{"formula": "C₃₂H₃₄N₂O₂S₂", "sg": "P1̄", "xc": "mTASK", "remark": "doubtful", "electron effective mass [m_e]": 3.43}
{"formula": "CsO2Cl", "sg": "Cmcm", "xc": "r²SCAN0", "computed smallest direct gap [eV]": 5.539}
{"formula": "MnIr2Al3", "sg": "P4/mmm", "case": "-1.2% biaxial strain in the (110) plane", "xc": "PBEsol", "strain normal to the (110) plane [%]": 0.852}
{"formula": "NpH₂", "sg": "Fm3̄m", "case": "+2.4% biaxial strain in the (001) plane, other dimensions held", "xc": "rVV10", "remark": "not the ground state", "computed band gap [eV]": 0.00}
{"formula": "Sb₂SSe₂", "sg": "P3̄m1", "xc": "r²SCAN+D3(BJ)", "formation energy [eV/atom]": -0.29}
{"formula": "MgNbCu₄", "sg": "F4̄3m", "xc": "r2SCAN", "formation energy [eV/atom]": 0.08}
{"formula": "Hf₂Mn", "sg": "C2/m", "xc": "PBEsol", "density [g/cm³]": 12.96, "mean distance to the nearest neighbour [Å]": 2.491, "lattice constant a [Å]": 10.14, "lattice constant b [Å]": 4.249, "lattice constant c [Å]": 6.174, "β of the conventional cell [°]": 127.5}
{"formula": "CaZrN₂O₈", "sg": "P3̄", "xc": "mBJ", "computed band gap [eV]": 4.17}
{"formula": "YbScRh₂Te₂", "sg": "P4̄m2", "case": "-0.5% biaxial strain in the (001) plane", "xc": "PBEsol", "energy relative to the unstrained cell [meV/atom]": 0.695, "mean in-plane stress, positive in tension [GPa]": -0.970}
{"formula": "ordered Cs₀.₂Na₀.₈Cl", "sg": "Immm", "xc": "PBEsol", "computed smallest direct gap [eV]": 4.517}
{"formula": "BaSr₂Mg₃O₆", "sg": "C2", "xc": "HSE06", "formation energy [eV/atom]": -2.65}
{"formula": "Rh₄Co₅Ni", "sg": "P6̄m2", "xc": "r2SCAN", "remark": "doubtful: it includes the strain energy of another functional's geometry", "formation energy [eV/atom]": 0.06}